With PET-OMat-S (machine-learned potential), we obtain for a (001)-oriented intermetallic Ni8InSn2 surface in Immm, orthorhombic (film 10.9 angstroms in thickness) a surface formation energy of 1.75 J/m2.
With r2SCAN, we obtain for the (110) surface of Nb2Au3 in I4/mmm (6.1 Å film) a surface formation energy of 1.73 J/m2.
With r2SCAN, we obtain for the (001) surface of RuRh5Al6 in Immm (18.9 Å film) a surface formation energy of 2.24 J/m2.
With HSE06, we obtain for the (001) surface of NiCu2Sn4 in C2/m (15.4 Å film) (remark: doubtful: it includes the strain energy of another functional's geometry) a surface formation energy of 0.71 J/m2.
Calculations on the (110) face of altaite (PbTe) (film 13.7 angstroms in thickness) with LDA (remark: doubtful: it includes the strain energy of another functional's geometry) yield a surface formation energy of 0.42 J/m2.
Calculations on a (100)-oriented intermetallic Au6Ag2Zn3 surface in C2/m, monoclinic (film 4.6 angstroms in thickness) with PBEsol yield a surface formation energy of 1.15 J/m2.
With PBEsol, we obtain for the (010) surface of TiV2C in Cmcm (13.0 Å film) a surface formation energy of 2.70 J/m2.
Calculations on a (100)-oriented intermetallic Ta2VRu5 surface in Pbam, orthorhombic (film 13.3 angstroms in thickness) with r2SCAN yield a surface formation energy of 3.11 J/m2.
With HSE06, we obtain for the (11-20) face of MgHgZn2Te4 (magnesium mercury zinc telluride) in P3m1, trigonal (film 4.4 angstroms in thickness) a surface formation energy of 0.17 J/m2.
With r2SCAN, we obtain for a (010)-oriented intermetallic Ti3MoIr2 surface in Cmmm, orthorhombic (film 13.1 angstroms in thickness) a surface formation energy of 2.40 J/m2.
Calculations on the (001) surface of TaNb2W2Si10 in Fmmm (11.4 Å film) with PBEsol yield a surface formation energy of 2.59 J/m2.
Calculations on the (100) surface of Hf2Zr3Rh3 in Immm (6.8 Å film) with HSE06 (remark: doubtful: it includes the strain energy of another functional's geometry) yield a surface formation energy of 2.10 J/m2.